Calculated properties

When the gas-phase dissociative ionization e⁻ + TiCl2(OEt) → TiCl2 + OEt⁺ (rearranged) + 2 e⁻ is calculated with B2GP-PLYP-D3(BJ)//ωB97X-D3(BJ) (remark: not checked against measurements), the 0 K thermochemical limit for the reaction is 10.91 eV.
We ran ωB97M-V//ωB97X-D3(BJ) on dissociative electron capture by gaseous TeBr₄ to give TeBr₃ + Br⁻ (remark: not checked against measurements) and found that its 0 K thermochemical limit for the reaction is -1.52 eV.
When the gas-phase dissociative electron attachment e⁻ + NH3 → NH2⁻ + H is calculated with ωB97M-V//ωB97X-D3(BJ) (remark: not checked against measurements), the 0 K thermochemical limit for the reaction is 3.87 eV.
We ran B2GP-PLYP-D3(BJ)//ωB97X-D3(BJ) on the gas-phase dissociative electron attachment e⁻ + SnCl3(OiPr) → SnCl2(OiPr) + Cl⁻ (remark: not checked against measurements) and found that its 0 K thermochemical limit for the reaction is 0.03 eV.
We ran r2SCAN-D4//ωB97X-D3(BJ) on dissociative electron attachment to gas-phase ReH₂ yielding ReH⁻ + H (remark: not checked against measurements; a ground state's spin is unsure) and found that its 0 K thermochemical limit for the reaction is 2.00 eV.
When the gas-phase dissociative electron attachment e⁻ + MoSF2 → MoSF + F⁻ is calculated with PBE0-D3(BJ)//ωB97X-D3(BJ) (remark: not checked against measurements), the 0 K thermochemical limit for the reaction is 1.99 eV.
We ran B2GP-PLYP-D3(BJ)//ωB97X-D3(BJ) on the gas-phase ion-pair formation e⁻ + TiCl4(NCMe) → TiCl3(NCMe)⁺ + Cl⁻ + e⁻ (NCMe: acetonitrile) (remark: not checked against measurements) and found that its 0 K thermochemical limit for the reaction is 6.65 eV.
When the gas-phase dissociative ionization e⁻ + PO2Cl → POCl⁺ + O + 2 e⁻ is calculated with ωB97M-V//ωB97X-D3(BJ) (remark: not checked against measurements), the 0 K thermochemical limit for the reaction is 15.82 eV.
We ran r2SCAN-D4//ωB97X-D3(BJ) on the gas-phase dissociative electron attachment e⁻ + ZrCl(NMe2) → ZrCl + NMe2⁻ (remark: not checked against measurements; a ground state's spin is unsure) and found that its 0 K thermochemical limit for the reaction is 3.43 eV.
When the gas-phase dissociative ionization e⁻ + SnCl2(OMe2) → SnCl2 + Me2O⁺ + 2 e⁻ is calculated with B2GP-PLYP-D3(BJ)//ωB97X-D3(BJ) (remark: not checked against measurements), the 0 K thermochemical limit for the reaction is 10.60 eV.
We ran CCSD(T)//ωB97X-D3(BJ) on the gas-phase DEA reaction e⁻ + RhCl → Rh + Cl⁻ (remark: not checked against measurements; a ground state's spin is unsure; an atom's spin-orbit lowering may be too small) and found that its 0 K thermochemical limit for the reaction is -0.06 eV.
We ran ωB97M-V//ωB97X-D3(BJ) on the gas-phase ion-pair formation e⁻ + ZnCl(hmds) → ZnCl⁻ + hmds⁺ (rearranged) + e⁻ (hmds: bis(trimethylsilyl)amido) (remark: not checked against measurements) and found that its 0 K thermochemical limit for the reaction is 7.35 eV.
We ran ωB97M-V//ωB97X-D3(BJ) on electron-induced heterolysis of gas-phase Se(CF₃) into the Se anion and the CF₃ cation (remark: not checked against measurements) and found that its 0 K thermochemical limit for the reaction is 9.61 eV.
We ran r2SCAN-D4//ωB97X-D3(BJ) on the gas-phase dissociative ionization e⁻ + allyl → CH2=C=CH2⁺ + H + 2 e⁻ (parent molecule: allyl radical) (remark: not checked against measurements) and found that its 0 K thermochemical limit for the reaction is 11.87 eV.
We ran PBE0-D3(BJ)//ωB97X-D3(BJ) on the CoOF + F⁺ + 2e⁻ channel in the electron ionization of gas-phase CoOF₂ (remark: not checked against measurements) and found that its 0 K thermochemical limit for the reaction is 20.02 eV.
When the gas-phase ion-pair formation e⁻ + ReBr4 → ReBr3⁺ + Br⁻ + e⁻ is calculated with ωB97M-V//ωB97X-D3(BJ) (remark: not checked against measurements), the 0 K thermochemical limit for the reaction is 7.42 eV.
We ran PBE0-D3(BJ)//ωB97X-D3(BJ) on dissociative ionization of gas-phase SiClBrI by electron impact to give SiClBr⁺ + I + 2e⁻ (remark: not checked against measurements) and found that its 0 K thermochemical limit for the reaction is 10.92 eV.
We ran r2SCAN-D4//ωB97X-D3(BJ) on the WO(OH) + O⁺ + 2e⁻ channel in the electron ionization of gas-phase WO₂(OH) (remark: not checked against measurements) and found that its 0 K thermochemical limit for the reaction is 21.11 eV.
We ran r2SCAN-D4//ωB97X-D3(BJ) on the gas-phase dissociative ionization e⁻ + Ru(dmbd)(CO)2 → Ru(CO)2 + dmbd⁺ + 2 e⁻ (dmbd: 2,3-dimethylbutadiene) (remark: not checked against measurements) and found that its 0 K thermochemical limit for the reaction is 11.01 eV.
We ran ωB97M-V//ωB97X-D3(BJ) on the gas-phase ion-pair formation e⁻ + OSiMe3 → SiMe3⁺ + O⁻ + e⁻ (parent molecule: trimethylsiloxyl radical) (remark: not checked against measurements) and found that its 0 K thermochemical limit for the reaction is 9.64 eV.
We ran ωB97M-V//ωB97X-D3(BJ) on the gas-phase dissociative electron attachment e⁻ + AsO2H → As(O)H + O⁻ (remark: not checked against measurements) and found that its 0 K thermochemical limit for the reaction is 1.99 eV.
We ran B2GP-PLYP-D3(BJ)//ωB97X-D3(BJ) on the gas-phase dissociative ionization e⁻ + Ge(SiMe3)Cl3 → Ge(SiMe3)Cl2 + Cl⁺ + 2 e⁻ (remark: not checked against measurements) and found that its 0 K thermochemical limit for the reaction is 16.78 eV.
When electron ionization of gaseous Co(SiCl₃)(CO)₂ with neutral loss of Co(SiCl₃)(CO) to leave CO⁺ and 2 free electrons is calculated with B2GP-PLYP-D3(BJ)//ωB97X-D3(BJ) (remark: not checked against measurements; a ground state's spin is unsure), the 0 K thermochemical limit for the reaction is 14.96 eV.
When the gas-phase dissociative ionization e⁻ + Si(nBu)F3 → SiF3⁺ + nBu + 2 e⁻ is calculated with PBE0-D3(BJ)//ωB97X-D3(BJ) (remark: not checked against measurements), the 0 K thermochemical limit for the reaction is 13.29 eV.